formula & space group & case & theory & remark & result \\
\hline
Ga$_{3}$AlAs$_{3}$Sb & R3m & +1.2% biaxial strain in the (0001) plane & PET-OMat-S+D3(BJ) (machine-learned potential) & - & strain energy per atom 3.012 meV/atom; average in-plane normal stress (+ tensile, − compressive) 1.605 GPa \\
Mg2Ir2Ga3 & C2/m & +1.2% biaxial strain in the (001) plane & DFT-r2SCAN & doubtful & strain energy per atom 1.992 meV/atom \\
MgZn2O3 & I-4m2 & +2% biaxial strain in the (110) plane & DFT-PBEsol & - & strain energy per atom 2.604 meV/atom; average in-plane normal stress (+ tensile, − compressive) 1.767 GPa \\
Ta$_{8}$Co$_{2}$AlGa & P422 & -3% biaxial strain in the (001) plane & PET-OMat-S (machine-learned potential) & - & strain energy per atom 33.87 meV/atom; average in-plane normal stress (+ tensile, − compressive) -11.60 GPa \\
Pt3Ir2Co5 & P3m1 & +2.25% biaxial strain in the (0001) plane, other dimensions held & PET-OMat-S (machine-learned potential) & - & strain energy per atom 22.27 meV/atom; average in-plane normal stress (+ tensile, − compressive) 11.09 GPa \\
YSc2AlN4 & C2/m & +1% biaxial strain in the (010) plane & DFT-PBEsol & - & strain energy per atom 2.897 meV/atom; average in-plane normal stress (+ tensile, − compressive) 4.205 GPa \\
NaSn$_{2}$As$_{2}$ & R$\bar{3}$m & +1.5% uniaxial strain along [1-100] & PET-MAD-S 1.6 (machine-learned potential) & - & strain energy per atom 0.733 meV/atom; applied uniaxial stress (σ > 0 for tension) 0.583 GPa \\
layered perovskite Sr$_{2}$TiO$_{4}$ & - & +4.5% shear strain between [110] and [001] & PET-OMat-S+D3(BJ) (machine-learned potential) & - & strain energy per atom 6.191 meV/atom; τ 3.154 GPa \\
Sb$_{2}$Se$_{2}$Te & R$\bar{3}$m & +1% uniaxial strain along [11-20] & DFT (LDA) & - & strain energy per atom 0.490 meV/atom; applied uniaxial stress (σ > 0 for tension) 0.599 GPa \\
Ba3Ge4 & Cmmm & -0.5% biaxial strain in the (001) plane & DFT-PBEsol & - & strain energy per atom 0.268 meV/atom; average in-plane normal stress (+ tensile, − compressive) -0.295 GPa \\
CaOF & C2/m & +3.6% biaxial strain in the (001) plane & r²SCAN+rVV10 & - & strain energy per atom 14.65 meV/atom; average in-plane normal stress (+ tensile, − compressive) 4.828 GPa \\
CdZnSSe & P6$_{3}$mc & -1% biaxial strain in the (10-10) plane & DFT-r2SCAN & - & strain energy per atom 1.683 meV/atom; average in-plane normal stress (+ tensile, − compressive) -0.956 GPa \\